| Formula | Symmetry | Method | ρ(300 K) [micro-ohm cm] |
|---|---|---|---|
| Ru-Cu-Ni compound Ru2CuNi | P4mm, No. 99 | GGA-PBEsol | 15.5 |